Simulation summary

In9AlSb2As8 (P-4)
functional: r²SCAN+rVV10
volume: 29 Å³ per atom

Ca6MgCu22 (Fm-3m)
functional: r2SCAN
volume: 16 Å³ per atom

monoclinic Zn12Sn5Si7N24 (C2, monoclinic)
functional: r2SCAN
volume: 11 Å³ per atom

orthorhombic La2GaAl3 (Fmmm, orthorhombic)
functional: r2SCAN
volume: 25 Å³ per atom

Ca2ScOsO6 (P21/c)
functional: r2SCAN
volume: 12 Å³ per atom

hexagonal Ag3F2 (P63/mmc, hexagonal)
functional: r2SCAN
volume: 15 Å³ per atom

hexagonal Ba9Ge3N10 (P63/m, hexagonal)
functional: r2SCAN
volume: 22 Å³ per atom

orthorhombic MgCoSnO4 (Imma, orthorhombic)
functional: r2SCAN
volume: 12 Å³ per atom

hexagonal Ti20Ga9Sn6 (P63/mcm, hexagonal)
functional: r2SCAN
volume: 17 Å³ per atom

rhombohedral LuScC (R3m, rhombohedral)
functional: r²SCAN+D4
volume: 19 Å³ per atom

Li2CaS2 (P-3m1)
functional: r²SCAN+rVV10
volume: 18 Å³ per atom

monoclinic Tb2PtSn (P21/m, monoclinic)
functional: r2SCAN
volume: 25 Å³ per atom